According to r²SCAN ΔSCF, an O atom (neighbours Ga at 1.99 Å (which has 5 O), In at 2.07 Å (5 O), In at 2.07 Å (4 O); 3.12 Å from the defect) at an O vacancy holding one H (charge +1; as H on metal; the missing O was bonded to 2 In, 1 Ga and 1 Zn; nearest metals In at 2.0 Å, Zn at 2.2 Å, In at 2.8 Å, Ga at 3.3 Å and Ga at 3.5 Å) in amorphous InGaZnO4 (cooled at 270 K/ps) (remark: not checked against measurements; a learned potential made the glass; includes a lasting rearrangement of the glass; without the cell's charged background, about 0.2 eV higher per unit of positive charge) has an O 1s core-level shift (CLS) from the mean O binding energy in the pristine film of -0.11 eV.